compound; space group; case; theory; result
TiNi5; C2/m; -; r2SCAN+rVV10; average volume per atom 11 A^3/atom
Zn4Cd3HgTe8; R3m, #160; +2.4% shear, axes [0001] and [1-100]; AK13; harmonic average of the effective mass of holes over crystal directions 0.296 m₀